Computed values

| Crystal | Symmetry | Case | Functional | Result |
|---|---|---|---|---|
| NbIr3 | Pm-3m | - | LDA | density of states within about 0.4 eV of the Fermi level 0.424 states/eV per atom |
| Zr8N3O2 (110) surface | C2/m | 11.0 Å slab | r²SCAN+D3(BJ)-ATM | work function 3.03 eV |